DFT results

Mg₂O₂PSc (I4/mmm), P = 4 GPa
functional: SevenNet-0 (machine-learned potential)
atomic volume: 13.5 A^3/atom

BaO₆PbSn₂ (Pm), at the lattice parameters of BaPbTi₂O₆
functional: DFT (PBEsol)
hole eff. mass (directional harmonic avg.): 1.259 m₀

AlCs₂I₆Li (P4/mmm)
functional: DFT (PBEsol)
a: 5.745 Å
unit-cell edge length c: 11.59 Å
crystal density: 4.608 g/cm³
mean nearest-neighbor separation: 2.994 Å

Ga5As3Sb2 (R3m), -0.5% biaxial strain in the (0001) plane
functional: SevenNet-0 (machine-learned potential)
atomic volume: 25.9 A^3/atom